Simulation summary

With hybrid DFT (HSE06), we obtain for a Ga vacancy near the interface of Al2O3 on the Ga-terminated surface of GaAs(001) (d = 6.1 Å from interface 1 on the GaAs side, upper GaAs (001) face with cation termination contacting Al2O3, 4×As coordination) (remark: one site in one model; not converged with the cell's size; this method missed its lab check) a (-2/-3) charge transition level above the VBM of GaAs of 0.69 eV, an E_c − E(-2/-3), GaAs of 0.56 eV, a Fermi level above the amorphous Al2O3 VBM at which charge states -2 and -3 have equal formation energy of 3.43 eV and a (-2/-3) charge transition level below the CBM of amorphous Al2O3 of 2.01 eV.
With DFT (r2SCAN), we obtain for a Ga vacancy near the interface between HfO2 and GaAs(110) (1.1 Å into the GaAs from interface 2, the lower (110) face of GaAs against HfO2, site bonded to 3 As + 1 O) (remark: one site in one model; includes a wider rearrangement of the stack; the defect moves or rebonds away from this site; not converged with the cell's size; the same calculation in HSE06 missed its lab check) a (-1/-3) charge transition level above the VBM of GaAs of 0.65 eV.